r²SCAN, with a whole hole run on zinc-blende GaN (F-43m), element: N, hole: whole finished: N K-edge E_0 (first inflection, FCH) = 400.0 eV, position of the lowest-energy peak in the nitrogen K-edge X-ray absorption spectrum calculated with a full 1s core hole = 400.8 eV, absorption cross-section at the first N K-edge peak with a full core hole = 2.058 Mb, photon energy of the most intense N 1s NEXAFS resonance with a full core hole = 402.9 eV